Crystal  Space group  Theory  Magnetic moment [μB per atom]
MnTa₃B₇  Cmcm  r²SCAN  0.00
CuNi₂P₂O₈  P1̄  r2SCAN+U  0.00
Y4PdIn3  P4/mmm  r²SCAN  0.00
WTa₃S₈  Imm2  r2SCAN+rVV10  0.00
TaMnCa₂O₆  P1̄  r2SCAN+U  0.00
Ga₃Ca₅  I4/mcm  r²SCAN  0.02
Hf4Mn7Ge6  Im-3m  r²SCAN  0.77
MnO₂F₄  P1̄  r2SCAN+rVV10  0.71
CoNiP2  Pmc21  r²SCAN  0.00
Ga₂HgRbI₈  P3̄  r2SCAN+rVV10  0.00
AlCu₂YSr₂O₇  Ima2  r²SCAN  0.00
MoPu₃Ba₄O₁₂  Im3̄m  r²SCAN  0.30
Co2V2O5(SeO3)2  P21/m  r2SCAN+U  0.00
CsFe₄HC₁₃O₁₃  Cc  r2SCAN+rVV10  0.00
MgCa₃Sr  Pm3̄m  r²SCAN  0.07
RhNi₄Mg  F4̄3m  r²SCAN  0.53
CaMnTa2N4  Cmcm  r²SCAN  0.00
Pt₅MnMg₆  Immm  r²SCAN  0.32
CrNb3Se6  P1  r²SCAN  0.30
Tc₂FeF₈  P1̄  r2SCAN+U  0.00
La2CePt3Sn3  Amm2  r²SCAN  0.12
UHSeBr  R3m  r2SCAN+rVV10  0.50
In₃Rh₄Fe  P4/mmm  r²SCAN  0.00
Cu3ZnW4O16  P1  r²SCAN  0.00